Calculated properties

orthorhombic Si6 Ti2 W1 (space group No. 21), (111) face by DFT (r2SCAN) → surface energy 2.11 J/m2
monoclinic F4 La2 Li1 O8 Ta2 Y1 (space group No. 13) by DFT (r2SCAN) → net moment 0.00 μB/atom
VBe2C2 (space group P-3m1) by DFT (r2SCAN) → shear modulus 229 GPa, Young's modulus 521 GPa
Nb2MoO8 (space group Cm) by DFT (r2SCAN) → density 4.40 g/cm³, energy above competing phases 20 meV/atom, cohesive energy 6.33 eV/atom
trigonal molybdenum sulfoselenide (MoSeS) (space group No. 164) by rev-vdW-DF2 → net moment 0.00 μB/atom
rhombohedral P6 Pt4 Sr1 (space group No. 148) by DFT (r2SCAN) → shear modulus 84 GPa, Young's modulus 214 GPa
tetragonal K1 Mn1 Se2 (space group No. 119), (112) face by DFT (r2SCAN) → surface energy 0.35 J/m2
Ag2ZnSiTe4 (space group I-4), interstitial H by r2SCAN, against HSE06's band edges → defect's donor level, below the conduction-band bottom 0.89 eV, defect's acceptor level, above the valence-band top 0.62 eV, defect's deepest level, from the nearer band edge 0.62 eV, formation energy of interstitial H⁺ at the valence-band top 1.12 eV
tetragonal selenious anhydride (SeO2) (space group No. 87) by G₀W₀@r2SCAN (with r2SCAN's spin-orbit coupling added) → theoretical least direct gap by G0W0 with spin-orbit coupling 6.56 eV, theoretical excess of the least direct gap over the band gap by G0W0 with spin-orbit coupling 0.11 eV
orthorhombic Ge2 Pd1 Zr5 (space group No. 63) by DFT (r2SCAN) → bulk modulus 125 GPa
orthorhombic In1 N1 Y2 (space group No. 63) by DFT (r2SCAN) → energy of formation -1.22 eV/atom
cubic Lu2 O7 Pt2 (space group No. 227), ion: Cu, by: interstitial, directions: 1 by a search for hops corrected in HSE06 (with a learned potential, which alone relaxed some or all structures) (remark: here with no correction for the supercell's size) → migration barrier for interstitial Cu along the easiest path, by HSE06 2.25 eV
Lu5Bi3S12 (space group C2), (001) surface by band alignment in G0W0 (on r2SCAN's bands) → ionisation energy by G0W0 at the most stable face 6.32 eV, electron affinity by G0W0 2.98 eV
Ta3C2 (space group R-3c), dilute Cu solute by DFT (r2SCAN) → heat of solution of Cu 2.84 eV, heat of solution of Cu at saturation 2.84 eV, change of volume by one atom of Cu -1.7 Å³, excess of the heat at saturation over that from the element 0.00 eV
tetragonal C3 Hf1 Ta2 (space group No. 129) by DFT (r2SCAN) → volume 11.5 Å³/atom
tetragonal N12 Pt2 Ti13 (space group No. 139), (001) face by DFT (r2SCAN) → surface energy 0.70 J/m2